Crystal & Space group & Functional & Result \\
\hline
SnBa$_2$OF$_6$ & Cc, no. 9 & r2SCAN meta-GGA & Pugh's ratio B/G 2.23; longitudinal speed of sound 4.23 km s⁻¹; shear sound velocity 2.24 km s⁻¹; mean sound speed 2.51 km s⁻¹; θ$_D$ 296 K; amorphous limit of the lattice thermal conductivity 0.76 W/(m·K) \\
NiPt3 & Pmm2 & r2SCAN meta-GGA & net spin moment 0.46 Bohr magnetons per atom \\
Al$_3$Co$_{14}$Pr$_2$ & R$\bar{3}$m, no. 166 & r2SCAN meta-GGA & atomic volume 13.5 Å³ per atom \\
C$_{19}$H$_{14}$FN$_3$O$_3$ & P$\bar{1}$, no. 2 & r2SCAN+rVV10 shifted to the HSE06 gap & RI (long-wavelength limit) 1.81; high-frequency dielectric constant ε$_∞$ 3.27; optical constant n at 589 nm 1.88; static electronic birefringence 0.373; birefringence (λ = 589 nm) 0.460; Abbe number 14 \\
SnAgBa$_2$ & Fm$\bar{3}$m, no. 225 & r2SCAN meta-GGA & enthalpy of formation -0.51 eV per atom \\
Ba2In2Bi2As & C2/m & r2SCAN+rVV10 & Ba 5p electron count per atom (filled states) 6.0; barycentre of the filled part of the Ba 5p band referenced to the Fermi energy -13.92 eV; In 5s electron count per atom (filled states) 1.3; barycentre of the filled part of the In 5s band referenced to the Fermi energy -5.14 eV; In 5p electron count per atom (filled states) 1.9; Bi 6s electron count per atom (filled states) 1.8 \\
AcPdIrO6 & P-31c & r2SCAN meta-GGA & energy separation to the next valence band of the same spin 0.38 eV \\
MgK$_3$Rb$_3$Br$_8$ & R$\bar{3}$m, no. 166 & r2SCAN+rVV10 & enthalpy of formation -1.91 eV per atom \\